compound; symmetry; method; result
W3 Zn1; Pm-3n, #223; WC; formation energy per atom 0.18 eV per atom
Al2 Ga1 N3; C222, #21; DFT-r2SCAN; "volumetric mass density 4.270 g cm⁻³; ⟨d_NN⟩ 1.900 angstrom; unit cell dimension a 4.415 angstrom; unit-cell parameter b 13.24 angstrom; unit-cell edge length c 4.409 angstrom; average nearest-neighbor distance at the 4-coordinate N site 1.911 angstrom"